Computed values

Task: estimate the r2SCAN meta-GGA result for Mo/Si-terminated A15 Mo3Si(100) with 8.4 O atoms per nm², deposited at random and annealed (2 structures sampled and averaged, surface repeat unit of 95 Å²).
Answer: mean Mo-O nearest-neighbour distance for bonds between added atoms and the substrate 2.08 Å and mean Si-O nearest-neighbour distance for bonds between added atoms and the substrate 1.68 Å